Calculated properties

We ran r2SCAN meta-GGA on Al4Ga2P3Sb3 [P-4m2, #115] and found that its electron effective mass is 0.18 m_e.